Zr2S3 in No. 148 by HSE06 -> D(E) averaged from about 0.2 eV below to about 0.2 eV above EF 0.307 states/eV per atom
Tc2P3 in No. 12, (100) surface, d_slab = 5.1 Å by HSE06 -> D(E) averaged from about 0.2 eV below to about 0.2 eV above EF 0.447 states/eV per atom
SrZn2 in No. 194, (10-10) surface, d_slab = 15.0 Å by SOGGA -> D(E) averaged from about 0.2 eV below to about 0.2 eV above EF 0.566 states/eV per atom
trinickel aluminide (Ni3Al) in No. 59, (100) surface, d_slab = 4.0 Å by r2SCAN+rVV10 -> D(E) averaged from about 0.2 eV below to about 0.2 eV above EF 1.486 states/eV per atom
Sc5Pd4Al, (101)-oriented slab, approximately 10 Å thick, {510} in cubic notation, with nickel replacing the outermost palladium by HSE06 -> D(E) averaged from about 0.2 eV below to about 0.2 eV above EF 0.554 states/eV per atom
NiWP2 in No. 194, (10-10) surface, d_slab = 11.5 Å by r²SCAN -> D(E) averaged from about 0.2 eV below to about 0.2 eV above EF 0.416 states/eV per atom
MgHfZrPd in No. 99, (110) surface, d_slab = 9.2 Å by HSE06 -> D(E) averaged from about 0.2 eV below to about 0.2 eV above EF 0.607 states/eV per atom
Ti8C2N in No. 12, (001) surface, d_slab = 9.0 Å by AM05 -> D(E) averaged from about 0.2 eV below to about 0.2 eV above EF 1.194 states/eV per atom
La3Pt3Ni in No. 44, (100) surface, d_slab = 4.0 Å by GGA-PBEsol -> D(E) averaged from about 0.2 eV below to about 0.2 eV above EF 0.938 states/eV per atom
BaSr in I41/amd, (110) surface, 10.1 Å film by WC -> D(E) averaged from about 0.2 eV below to about 0.2 eV above EF 0.708 states/eV per atom
V5Mo in No. 12, (010) surface, d_slab = 8.5 Å by optB88-vdW -> D(E) averaged from about 0.2 eV below to about 0.2 eV above EF 1.329 states/eV per atom
Ti2ZnO in No. 63 by LDA -> D(E) averaged from about 0.2 eV below to about 0.2 eV above EF 0.746 states/eV per atom
Ni6In2C in No. 225, (111) surface, d_slab = 4.3 Å by LDA -> D(E) averaged from about 0.2 eV below to about 0.2 eV above EF 0.507 states/eV per atom
Sc5Co4Pd in No. 123, (110) surface, d_slab = 8.7 Å by GGA-PBEsol -> D(E) averaged from about 0.2 eV below to about 0.2 eV above EF 0.895 states/eV per atom
EuIrSn2 in No. 63, (010) surface, d_slab = 5.5 Å by HSE06 -> D(E) averaged from about 0.2 eV below to about 0.2 eV above EF 0.524 states/eV per atom, spin polarisation of the electronic states near the Fermi level 10.98 %, max. atomic spin moment ms 6.970 μB
Co8Cu in No. 139, (001) surface, d_slab = 5.2 Å by HSE06 (remark: doubtful: the cells may be in different spin or electronic states, so their differences needn't come from the stated change) -> D(E) averaged from about 0.2 eV below to about 0.2 eV above EF 0.177 states/eV per atom, spin polarisation of the electronic states near the Fermi level 56.26 %, max. atomic spin moment ms 2.245 μB
VSiSb in No. 129, (100) surface, d_slab = 7.0 Å by r2SCAN+rVV10 -> D(E) averaged from about 0.2 eV below to about 0.2 eV above EF 0.338 states/eV per atom, spin polarisation of the electronic states near the Fermi level -56.66 %, max. atomic spin moment ms 1.774 μB
Ba3Cu2Si4 in C2/m by HISS+SOC -> D(E) averaged from about 0.2 eV below to about 0.2 eV above EF 0.455 states/eV per atom
Cr2PdTe6 in No. 162, two-dimensional (2D) nanosheet, 1-layer by HSE06 -> D(E) averaged from about 0.2 eV below to about 0.2 eV above EF 0.227 states/eV per atom, spin polarisation of the electronic states near the Fermi level 14.87 %, max. atomic spin moment ms 3.248 μB
MnNi5 in P-62m, (10-10) surface, 3.7 Å film by r²SCAN -> D(E) averaged from about 0.2 eV below to about 0.2 eV above EF 0.759 states/eV per atom, spin polarisation of the electronic states near the Fermi level -63.36 %, max. atomic spin moment ms 3.664 μB
LaCo2B2 in No. 139, (100) surface, d_slab = 7.1 Å by LDA -> D(E) averaged from about 0.2 eV below to about 0.2 eV above EF 0.754 states/eV per atom
Sc2HfZn6 in No. 191, (10-10) surface, d_slab = 19.3 Å by r2SCAN+SOC -> D(E) averaged from about 0.2 eV below to about 0.2 eV above EF 0.746 states/eV per atom
SnTe3 in No. 129, (110) surface, d_slab = 9.3 Å by GGA-PBEsol -> D(E) averaged from about 0.2 eV below to about 0.2 eV above EF 0.353 states/eV per atom
PdSeS in No. 156, two-dimensional (2D) nanosheet, 3 layers thick by r2SCAN-L -> D(E) averaged from about 0.2 eV below to about 0.2 eV above EF 0.344 states/eV per atom
BaRhPt2Ga4 in No. 166, (10-10) surface, d_slab = 6.1 Å by BEEF-vdW -> D(E) averaged from about 0.2 eV below to about 0.2 eV above EF 0.619 states/eV per atom
LaCoBN in No. 129, (100) surface, d_slab = 5.5 Å by r²SCAN -> D(E) averaged from about 0.2 eV below to about 0.2 eV above EF 0.340 states/eV per atom
MoZn3 in No. 221 by rev-vdW-DF2 -> D(E) averaged from about 0.2 eV below to about 0.2 eV above EF 0.247 states/eV per atom, mean Fermi velocity ⟨vF⟩ 4.784 10⁵ m/s
Sc3Co2Zn in No. 123, (110) surface, d_slab = 8.7 Å by GGA-PBEsol -> D(E) averaged from about 0.2 eV below to about 0.2 eV above EF 0.895 states/eV per atom
Zr2PdAl2 in P4/mbm by GGA-PBEsol -> D(E) averaged from about 0.2 eV below to about 0.2 eV above EF 0.461 states/eV per atom
Pt3Cu in No. 123 by GGA-PBEsol -> D(E) averaged from about 0.2 eV below to about 0.2 eV above EF 1.432 states/eV per atom, mean Fermi velocity ⟨vF⟩ 3.305 10⁵ m/s
GdPdAl in P-62m, (10-10) surface, 6.2 Å film by optPBE-vdW (remark: doubtful) -> D(E) averaged from about 0.2 eV below to about 0.2 eV above EF 1.305 states/eV per atom
CaCoMnGe2 in I-4m2 by r²SCAN (remark: doubtful) -> D(E) averaged from about 0.2 eV below to about 0.2 eV above EF 0.332 states/eV per atom, spin polarisation of the electronic states near the Fermi level -0.41 %, max. atomic spin moment ms 3.212 μB